Calculated properties

Task: estimate the DFT (r2SCAN) result for a (10$\bar{1}$)-oriented surface of Ba$_{3}$AgPb$_{3}$ [C2/m, #12].
Answer: surface energy 0.5 J/m2

Q: What does DFT (r2SCAN) give for the (010) surface of Cs2Cu2ThS4 [Pnnm]?
A: The surface energy is 0.3 J/m2.